Computed values

1. TaN(100) (cubic, clean, distorted), surface Ta atom (bonded to 5 N, and to Cl of the adsorbate; 0.6 Å below the adsorbate-free surface's top heavy atom) beside intact adsorbed AlMe2Cl, adsorbed at a surface density of 0.65 × 10¹⁴ per cm²: r2SCAN ΔSCF on r2SCAN+rVV10 geometries (remark: its lab check passed, but had no case like this; the thin slab distorts; the surface is metastable, as it has a lower form; the slab is probably too thin, so it may be 0.4 eV off) Ta 4f7/2 BE shift from the substrate signal -0.11 eV, initial-state part of BE(Ta 4f7/2) − BE(substrate Ta 4f7/2) -0.21 eV, final-state contribution to the Ta 4f7/2 core-level shift relative to the substrate peak 0.10 eV